DFT results

At the hybrid DFT (HSE06) level, Ba2BiSbO6 (R-3) (-2% biaxial strain in the (0001) plane) shows a computed band-gap energy of 2.86 eV.
According to r²SCAN+D3(BJ), trigonal GaSnSe3 (No. 162) (-0.75% biaxial strain in the (0001) plane) has a V/N of 25.6 A^3/atom.
At the r²SCAN+rVV10 level, orthorhombic ordered Cd0.2Hg0.6Zn0.2Te (No. 44) (at 2 GPa) shows a computed band-gap energy of 0.32 eV.
According to DFT (PBEsol), monoclinic ordered MgBiS2I0.5Br0.5 (No. 8) has an electron effective mass m* of 0.36 m_0.
At the DFT (PBEsol) level, IrCu2 (C2/m) shows an elastic Debye temperature θ_D of 320.0 K.
At the hybrid DFT (HSE06) level, monoclinic CaDyIr2Al (No. 5) shows a magnetic moment of 1.03 Bohr magnetons per atom.
As measured, unstrained Mg2Si (cubic, Fm-3m) has a density of 1.94 g/cm³ (298 K). As measured, unstrained Mg2Si (β, cubic, Fm-3m) has a = 6.351 Å (precipitate phase in Al-Mg-Si alloys). According to DFT (r2SCAN), cubic Mg2Si (No. 225) (+1% biaxial strain in the (111) plane) has a length of lattice vector a of 6.362 angstrom, a D_calc of 1.979 g/cc, a mean nearest-neighbor separation of 2.733 angstrom, a distance from silicon to the closest atom in its first coordination shell of 2.733 angstrom, a distance from Si to its farthest first-shell neighbor of 2.762 angstrom and a perpendicular strain ε_⊥ along the (111) normal of -0.389 %.
According to PET-MAD-S 1.6 (machine-learned potential), rhombohedral ordered GaP0.2As0.4Sb0.4 (No. 160) has a heat of formation of -0.33 eV/atom.
According to hybrid DFT (HSE06), hexagonal PuCl3 (No. 176) (+4.5% biaxial strain in the (0001) plane, other dimensions held) (remark: doubtful) has a density of states N(E) averaged over approximately E_F ± 0.2 eV of 0.722 states/eV per atom and a near-E_F spin polarization of 100 %.
At the HSEsol+SOC level, HfZrCSe (R3m) shows a V/N of 15.6 A^3/atom.
According to r²SCAN+D3(BJ), triclinic Be2Al2Si2P5N (No. 1) has a hole conductivity effective mass (directional harmonic mean) of 0.530 m_0.
At the DFT (PBEsol) level, AgAu5TaNbS8 (P-4m2) (remark: doubtful) shows a direction-averaged optical dielectric constant of 7.117 and a static refractive index n(0) averaged over directions of 2.668.
At the optB86b-vdW level, trigonal ordered PtSe1.2Te0.8 (No. 156) (at 1 GPa) shows a computed band-gap energy of 0.00 eV.
At the MACE-MPA-0 (machine-learned potential) level, trigonal IrCu3Ag2 (No. 164) shows a softest optical mode frequency at q = 0 (negative if unstable) of 37.48 1/cm.
At the DFT (PBEsol) level, tetragonal NaAg2Cl3 (No. 139) shows a C13 of 33.88 GPa, a C33 of 72.15 GPa, a C44 of 8.65 GPa, a polycrystalline Poisson's ratio ν (Hill average) of 0.383, a polycrystalline longitudinal sound velocity of 3.602 km s⁻¹ and a shear sound speed (polycrystalline) of 1.568 km s⁻¹.
According to DFT (r2SCAN), tetragonal Sc4SbS4 (No. 87) (on the lattice of Sc4AsS4) has a mean nearest-neighbor separation of 2.581 angstrom and an average distance from the Sb site to its 4 nearest neighbors of 2.739 angstrom.
According to PET-OMat-S+D3(BJ) (machine-learned potential), InAl4PAs4 (R3m) (+3% biaxial strain in the (0001) plane) has a V/N of 24.3 A^3/atom.
At the PET-MAD-S 1.6 (machine-learned potential) level, ZrZnCuIn (F-43m) shows a heat of formation of -0.21 eV/atom.
At the WC level, tetragonal BaWO4 (at 3 GPa) shows a computed band-gap energy of 4.54 eV.
According to DFT (r2SCAN), hexagonal Sc3AlC (No. 194) (on the lattice of Sc3AlO) (remark: doubtful) has a basal-plane resistivity due to electron-phonon scattering at 300 K of 57.48 μΩ·cm, a phonon-induced electrical resistivity in the c direction at 300 K of 49.48 μΩ·cm, a dimensionless electron–phonon coupling λ_el-ph of 0.143 and a 300 K electron mean free path of 9.432 nm.
According to DFT (PBEsol), Co2PdAl3 (P4/mmm) has a heat of formation of -0.69 eV/atom.
At the DFT (PBEsol) level, rhombohedral Zn4SnTe5 (No. 166) shows a heat of formation of -0.19 eV/atom.
At the PET-OMat-S (machine-learned potential) level, EuMn2P2 (P-3m1) shows a softest optical mode frequency at q = 0 (negative if unstable) of 128.2 1/cm.
At the DFT (r2SCAN) level, inverse Heusler Mn2NiGa (F-43m) shows a softest optical mode frequency at q = 0 (negative if unstable) of 150.7 1/cm.